Calculated properties

TiN(100) (clean surface), N atom (in C6H18N3Zr; bonded to 2 C and Zr, and to Ti of the surface; one of 2 alike) of the adsorbed product of the step Zr(NMe2)4 → Zr(NMe2)3* + NMe2*, areal coverage of 0.86 per square nanometer / r2SCAN+rVV10 (remark: the program warned about the relaxation's electronic state; the product may have lower forms) / d(N–C): 1.46 Å / d(N–Zr): 2.16 Å / N(adsorbate)-Ti(surface) bond distance: 2.32 Å / height h above the top non-H atom of the adsorbate-free slab: 2.3 Å